Calculated properties

At the HSE06 + SOC level, holes in wurtzite-derived Zn₃MoN₄ shows a S at carrier concentration 1e+18 cm⁻³ and T = 600 K of 649 uV/K, a S at carrier concentration 1e+19 cm⁻³ and T = 600 K of 451 uV/K, a S at carrier concentration 1e+20 cm⁻³ and T = 600 K of 263 uV/K and a S at carrier concentration 1e+21 cm⁻³ and T = 600 K of 124 uV/K.
At the DFT-r2SCAN level, Heusler Co₂FeGe (space group Fm3̄m) (remark: without LO-TO splitting) shows a highest-frequency Γ mode without LO–TO splitting of 252 cm-1.